When MgNi2Al (space group Fm-3m) is calculated with DFT (PBEsol), the volume is 12.5 Å³ per atom. We ran PET-OMAD-S (machine-learned potential) on Zr4Ti2N3 (space group Cm) and found that its formation energy is -1.40 eV per atom. We ran DFT (PBEsol) on GaIn4AsP4 (space group R3m) and found that its elastic constant C44 is 28.83 GPa, its Poisson's ratio (Hill average) is 0.288, its Vickers hardness (empirical estimate) is 4.938 GPa, its longitudinal speed of sound in a polycrystal is 4.751 km/s, its transverse speed of sound in a polycrystal is 2.594 km/s and its elastic Debye temperature is 295.1 K. We ran hybrid DFT (HSE06) on Zn2AuCaGe (space group I4mm) and found that its lowest optical phonon at the zone centre (negative if imaginary) is 72.40 cm⁻¹.